First-principles data

[r²SCAN] Sc8Se7N in Fmmm, close pair: shortest distance between the two N atoms = 3.624 Å